Simulation summary

According to hybrid DFT (HSE06), a Pb_{Nb} center in trigonal niobium(II) sulfide (P3m1) (1 in 18) has a substitution energy E_sub of 4.26 eV.
According to DFT (r2SCAN), monoclinic SrCa8Mg4 (C2/m) has an a of 13.78 Å, a b of 12.02 Å and a lattice parameter c of 6.743 Å.